- Si(111)-Br surface, reaction H(g) + Br* → HBr(g) (abstraction by a radical) at a surface Si atom, in-plane supercell area 1.15 nm²: r²SCAN+rVV10 (remark: a structure isn't fully relaxed; its electronic state is in doubt) zero-point energy correction to the activation energy from the adsorbed state 0.02 eV, zero-point energy correction to the transition-state energy relative to the separated reactants 0.15 eV
- gas-phase dissociative electron attachment e⁻ + SbEtCl2 → SbCl2 + C2H5⁻: B2GP-PLYP-D3(BJ)//ωB97X-D3(BJ) (remark: not checked against measurements) thermochemical threshold Eth(0 K) 2.71 eV
- MoO2Cl2 on Ru(0001) bearing a (2×2) quarter layer of O at hcp sites, coverage 0.99 per nm², reacted: split into MoO2Cl (on O and Ru) and Cl (on Ru), 1 Mo-Cl bond opened: rev-vdW-DF2 (remark: not checked against measurements; other products may be lower) ΔE_ads, reactive, from the gas phase (exothermic < 0) -2.45 eV
- an isolated pair of neutral Zn and Ru atoms, lowest electronic state found: scalar-relativistic r²SCAN highest occupied molecular orbital energy at a separation of 2.2 Å -4.26 eV, highest occupied molecular orbital energy at a separation of 2.4 Å -4.36 eV
- unsupported (001) nanosheet comprising 6 cationic layers of t-HfO2 (P42/nmc), indexing cell 3.6 × 3.6 × 5.2 Å, biaxial strain: +1.5%, adsorbates: none: HSE06 on r²SCAN+rVV10 geometries (remark: not checked against measurements; it may have no barrier to the lower form; only metastable; the k-mesh can miss a band edge) IP (average of both sides) 8.27 eV, χ (mean of both faces) 2.60 eV, theoretical VBM–CBM gap (counting any surface states) 5.7 eV
- reaction TaO2F(g) + e⁻ → TaO2⁻(g) + F(g): ωB97M-V//ωB97X-D3(BJ) (remark: not checked against measurements) thermochemical threshold Eth(0 K) 3.75 eV
- reaction of adsorbed SiF with adsorbed H to form adsorbed HF and adsorbed Si on Si-terminated IrSi(011) (indexed with b < a < c): r²SCAN+rVV10//rev-vdW-DF2 (remark: not checked against measurements) ΔE of reaction with adsorbates at infinite separation 1.74 eV
- amorphous InGaZnO4 generated with a cooling rate of 3 K/ps, O atom (bonded to 1 In and 2 Ga at 1.86 to 2.14 Å), undefected host, quenched structure no. 2: DFT-r2SCAN (remark: such values missed their lab check; a learned potential made the glass) ¹⁷O NMR quadrupolar coupling parameter C_Q 5.60 MHz, η (EFG) 0.31
- gas-phase dissociative electron attachment e⁻ + Pd(allyl)(OH) → Pd(OH) + allyl⁻: r²SCAN-D4//ωB97X-D3(BJ) (remark: not checked against measurements) thermochemical threshold Eth(0 K) 2.62 eV
- gas-phase reaction Cu(thd)2 + H2 → CuH(thd) + Hthd, thd: 2,2,6,6-tetramethyl-3,5-heptanedionato: ωB97M(2)//PBE0-D3(BJ) (remark: not checked against measurements; the saddle lies below the separated products; oxidative addition wasn't searched) enthalpy of activation at 298 K (one step, relative to separated reactants) 132.0 kJ/mol
- 2H-MoS2 (P6_3/mmc, no. 194), complex of a H interstitial and F at the S position (H_i–F_S), 2H polytype, at the measured lattice, charge 0, atom: S with 3 Mo at 2.39 to 2.41 Å, 3.7 Å from the defect: PBEsol ΔSCF on r²SCAN geometries (remark: such values missed their lab check, which had only other elements) S 2p binding energy shift with respect to the pristine bulk -0.13 eV
- SiH4 adsorbed on Si-terminated tetragonal MoSi2(112) precovered with 4.0 N(CH3)2 per nm², slab cell with a surface area of 1.24 nm²: rev-vdW-DF2 d(Si–H) in the adsorbate 1.49 Å
- AlN(0001), with NH2 on three in four of the top Al atoms and NH3 on the rest, reaction N-H* + Hf(OiPr)4 → N-Hf(OiPr)3* + iPrOH (Hf(OiPr)4 = tetraisopropoxohafnium), 1.00 nm² cell, gas at 10 Pa: transition-state theory on ωB97M-V//r²SCAN+rVV10 (remark: r2SCAN+rVV10 missed its lab check on sticking probabilities; a lower path may exist; crowded by its periodic images; the polar slab has an unscreened field) Arrhenius Ea of the reaction from the adsorbed state at 250 °C 0.87 eV, log10 of the first-order rate constant for reaction of the adsorbed species, in s⁻¹, at 250 °C 2.9, base-10 logarithm of the reverse rate coefficient in s⁻¹ at 250 °C 0.1, log10 of the reactive uptake coefficient at 250 °C -3.7
- ZrVP (Pnma, no. 62), r²SCAN geometry, b < a < c setting: HSE06 + Boltzmann transport with a constant mean free path (remark: the same calculation in r2SCAN missed its lab check; the mean Hall coefficient's sign depends on the scattering that is assumed) ordinary low-field Hall coefficient RH for B ∥ a at 295 K (negative for electrons) 3.95 ×10⁻¹⁰ m³/C, ordinary low-field Hall coefficient RH for B ∥ b at 295 K (negative for electrons) 3.25 ×10⁻¹⁰ m³/C, ordinary Hall resistivity per unit field ρH/B at 295 K for weak B along c (negative for electron-like conduction) -4.75 ×10⁻¹⁰ m³/C, direction-averaged ordinary low-field Hall coefficient RH at 295 K (negative for electrons) 0.816 ×10⁻¹⁰ m³/C
- the reaction AlHCl2* → AlCl2* + H* on Al/Ni-terminated NiAl(110): r²SCAN+rVV10//rev-vdW-DF2 (remark: this method puts whole depositions too far uphill) ΔE of reaction with adsorbates at infinite separation -0.15 eV
- sapphire (Al2O3), Au interstitial (Au_i): DD-RSH-CAM (remark: a lower state may be missing; spin-orbit coupling matters here, and is left out; the carriers may be the host's own; less sure for a partly filled d or f shell; the host's gap may be too wide; the guest may have taken a host atom's site; this method missed its lab check) trap level Et − Ev (+/-) 7.38 eV, trap depth Ec − Et (+/-) 2.60 eV
- bare C54-TiSi2(001), reaction [C4H9O3P]H* + Hf(NMe2)4 → [C4H9O3P]Hf(NMe2)3* + HNMe2 (Hf(NMe2)4 = tetrakis(dimethylamido)hafnium) at a full inhibitor layer of butylphosphonic acid (bound by BuPO3H2 → PC4H10O3* + H*; 3.8 per nm²), less one molecule per cell,, 1.57 nm² cell, gas at 10 Pa: transition-state theory on optB88-vdW//r²SCAN+rVV10 (remark: not checked against measurements; from a constrained structure, not a true saddle; the slab has a lower form; the true top may be higher; with estimated vibrations) Arrhenius Ea of the reaction from the adsorbed state at 250 °C 0.32 eV, log10 of the first-order rate constant for reaction of the adsorbed species, in s⁻¹, at 250 °C 5.0, log10 of the reactive uptake coefficient at 250 °C -4.1
- β-Ga2O3, Sb at the Ga position (Sb_Ga), lowest-energy configuration for each charge state: DD-r²SCAN (remark: not checked against measurements) lowest principal value of the defect elastic dipole, q = +2, Fermi energy at the valence-band maximum (expansion positive) 4.6 eV, intermediate principal double-force moment of the defect (elastic dipole, positive = expansive), charge +2, Fermi level at the top of the valence band 7.2 eV, largest elastic dipole eigenvalue at charge +2, Fermi energy at the valence-band maximum (positive if the lattice expands) 8.9 eV
- rhodium-terminated CsCl-type RhAl(100) with an atomically flat, uncontaminated surface, p(1×1) cell: DFT-r2SCAN (remark: not checked against measurements) R_inter (fraction of electrons reflected into another band) 0.01
- gas-phase reaction Zr(N(CH3)2)4 + HOSiH2OSiH2OH → Zr(OSiH2OSiH2OH)(N(CH3)2)3 + HN(CH3)2, path: proton relay through the neighboring OH; second reactant: a molecular model of a pair of neighbouring silanols; surface modeled: silica: ωB97M-V//ωB97X-D3(BJ) κ_Eckart (highest TS, 100 °C) 1, κ_Eckart (highest TS, 200 °C) 1, κ_Eckart (highest TS, 300 °C) 1, κ_Eckart (highest TS, 400 °C) 1
- gaseous IrCl3, name: iridium trichloride: ωB97X-D3(BJ) zero point energy (ZPE) 0.098 eV
- polar orthorhombic (Pca21) ZrO2 with La on 6.25% of the cation sites and Ta on 6.25% of the cation sites, at zero stress, single quasirandom Zr28La2Ta2O64 supercell without domain walls, tensor axes: 1 long axis, 3 along P (P = 0 in fluorite): r²SCAN+rVV10 clamped-ion piezoelectric stress constant e33 0.65 C/m2, internal-strain contribution to the piezoelectric constant e33 -2.57 C/m2, clamped-ion elastic constant C33 417 GPa
- cubic In2O3, La interstitial (La_i), lowest-energy state along the hop path: DFT-PBEsol (remark: not checked against measurements) lowest principal value of the defect elastic dipole, q = +3, Fermi energy at the valence-band maximum (expansion positive) 21.3 eV, intermediate principal double-force moment of the defect (elastic dipole, positive = expansive), charge +3, Fermi level at the top of the valence band 22.5 eV, largest elastic dipole eigenvalue at charge +3, Fermi energy at the valence-band maximum (positive if the lattice expands) 22.5 eV
- TaC (Fm-3m, no. 225), Cu at the Ta position (Cu_Ta): DFT-r2SCAN net Bader charge of copper 0.67 e, Cu site moment, m(Cu) 0.0 Bohr magnetons, relaxation volume -0.3 Å³, d_min(Cu-C) 2.11 Å
- dissociation of adsorbed SiF2N(CH3)2 into SiFN(CH3)2* and F* on Si-terminated t-WSi2(112) (tetragonal): rev-vdW-DF2 TS Si···F distance (bond cleavage) 1.95 Å, TS imaginary mode frequency with a frozen slab (absolute value) 167 cm^-1, q_Bader(ads) at the TS -0.65 e, ΔE_ZPE‡ for the forward reaction -0.05 eV
- dissociative ionization of gaseous GeH2F into GeHF + H⁺ + 2 e⁻ by electron impact: B2GP-PLYP-D3(BJ)//ωB97X-D3(BJ) (remark: not checked against measurements) thermochemical threshold Eth(0 K) 15.38 eV
- aqueous [Zn(C2H8N2)(H2O)4]²⁺ ion, octahedral, singlet, ligand bound by 2 amine N; ligand, in any protonation state: ethylenediamine: ωB97M-V/SMD//B3LYP-D4 with no outer waters lowest Wiberg bond order from Zn to the ligand's amine N 0.15, highest Wiberg bond order from Zn to the ligand's amine N 0.16, lowest Zn–O(H2O) WBI 0.09, maximum Zn–OH₂ Wiberg bond index 0.10
- gas-phase reaction TeMe(NiPr2) → TeMe + NiPr2: r²SCAN-D4//PBE0-D3(BJ) (remark: not checked against measurements; spin-orbit coupling is treated only roughly) bond dissociation enthalpy, ΔH_298 143.0 kJ/mol
- the gas-phase dissociative ionization e⁻ + Ru(PF3)4 → Ru(PF3)3 + PF3⁺ + 2 e⁻: PBE0-D3(BJ)//ωB97X-D3(BJ) (remark: not checked against measurements; a ground state's spin is unsure) thermochemical threshold Eth(0 K) 13.11 eV
- bare Ir(111), surface Ir atom (bonded to 9 Ir, and to C of the adsorbate; 0.1 Å above the adsorbate-free surface's top heavy atom) beside intact adsorbed CF3COOH, coverage 0.98 per nm²: RPBE ΔSCF on r²SCAN+rVV10 geometries (remark: its lab check passed, but had no case like this) Ir 4f7/2 core-electron binding energy (CEBE) from EF on a scale anchored to one measured line 60.50 eV, Ir 4f7/2 binding energy shift relative to the substrate peak -0.31 eV
- polar orthorhombic (Pca21) HfO2 with In on 12.5% of the cation sites and Ta on 12.5% of the cation sites, at zero stress, single quasirandom Hf24In4Ta4O64 supercell without domain walls, tensor axes: 1 long axis, 3 along P (P = 0 in fluorite): DFT-HSE06 (remark: not checked against measurements) elastic stiffness coefficient c44 (Voigt notation) 93 GPa, elastic stiffness coefficient c55 (Voigt notation) 77 GPa, elastic stiffness coefficient c66 (Voigt notation) 121 GPa
- parallel-stacked bilayer InSe in the AbbA BccB configuration, under +2% biaxial strain, stacking listed bottom to top, anions in uppercase: HSE06 on r²SCAN+rVV10 geometries (remark: not checked against measurements) valence band maximum with respect to the top-side vacuum level, at 0.15 of the Γ→K distance -6.041 eV, share of the VBM partial charge density in layer 1 from the bottom 52 %, share of the VBM partial charge density in layer 2 from the bottom 48 %, CBM energy at the Γ point referenced to the top-surface vacuum level -4.546 eV, layer 1 contribution to the CBM (layers counted from the bottom) 47 %, layer 2 contribution to the CBM (layers counted from the bottom) 53 %